rhombohedral Ti4NbC3N2 (R-3m, #166)
functional: SevenNet-0 (machine-learned potential)
bulk modulus B: 276 GPa

orthorhombic In2TeS (Ima2, #46), +2.4% biaxial strain in the (001) plane
functional: HSE
theoretical Eg^dir: 0.577 eV